DFT results

formula, symmetry, theory, heat of formation [eV atom⁻¹]
In2Ag2GeSe6, #9, LDA, -0.30
RbSn2Br5, I4/mcm, vdW-DF2, -1.15